DFT results

Q: What does rev-vdW-DF2 give for CdSn3O4 [P4mm] (same cell size and shape as MgSn3O4) (remark: doubtful: the gap is so narrow that the bands may be inverted)?
A: The electron effective mass is 0.85 m0.

Task: estimate the DFT (PBEsol) result for Ba3ZrTi2O9 [Cmm2] (at 2.5 GPa).
Answer: electron effective mass 0.60 m0

Task: estimate the PW91 result for Cd4SeTe3 [Cm] (-1.2% (100) biaxial strain).
Answer: electron effective mass 0.05 m0

Q: What does DFT (PBEsol) give for potassium hexabromostannate(IV) (K2SnBr6) [P21/c]?
A: The electron effective mass is 0.55 m0.

Q: What does DFT (PBE) give for K2Sn2AsSb [P3m1] (+2% axial strain along [1-100] at fixed cross-section) (remark: doubtful: the gap is so narrow that the bands may be inverted)?
A: The electron effective mass is 0.24 m0.

Q: What does r²SCAN+D3(BJ) give for zinc-blende gallium(III) nitride [F-43m] (+1.5% [001] uniaxial strain)?
A: The electron effective mass is 0.17 m0.
Measurements on unstrained GaN (zincblende, F-43m) find an electron mass of 0.15 m_e (band edge).

Q: What does DFT (PBE) give for tetragonal LaOCl [P4/nmm] (+1.5% biaxial strain in the (100) plane)?
A: The electron effective mass is 0.95 m0.

Task: estimate the BLYP result for PbHfSi2O8 [Imm2].
Answer: electron effective mass 0.29 m0